Calculated properties

bare (1̄11) surface of monoclinic HfO₂, surface Hf atom (bonded to 6 O, and to F of the adsorbate; 1.6 Å below the adsorbate-free surface's top heavy atom; one of 3 alike) beside the adsorbed product of the step WF5* → WF4* + F* (earlier: WF6 dissociates at its bond to F), 0.76 nm⁻² coverage / HSE06 ΔSCF on r²SCAN+rVV10 geometries (remark: its lab check passed, but had no case like this; the product may have lower forms; less sure for a transition metal in a compound) / Hf 4f7/2 CLS relative to the substrate component: 0.25 eV